DFT results

We ran r2SCAN+rVV10 on Ag(111) + 13.9 S/nm² (adsorbed on the bare surface) (simulation cell with a 0.86 nm² cross-section parallel to the surface) (remark: a rebuilt layer, which a real surface needn't reach; from a provisional projection) and found that its ⟨ICOHP⟩ of S–Ag bonds for an added S atom bound to 5 Ag with at least one of them over 0.6 Å higher than itself is -1.36 eV and its mean S–Ag bond index ICOBI for added S located more than 0.6 Å below the topmost of its 5 bonded Ag is 0.23.